monoclinic HfO2 (space group P21/c), Mo on Hf's site, charge -3, spin 1/2, about C1 symmetry, nucleus: Hf with 7 O at 1.99 to 2.41 Å and 1 Mo at 2.74 Å, 2.74 Å from the atom with the most spin / r²SCAN on HSE06 geometries (remark: hardly checked against measurements for such a metal; this charge is never the stable one; the isotropic part lacks core polarization) / ¹⁷⁷Hf isotropic hyperfine parameter a$_{iso}$ -20.3 MHz / axial part (A∥ − A$_{iso}$)/2 of the ¹⁷⁷Hf hyperfine tensor -0.70 MHz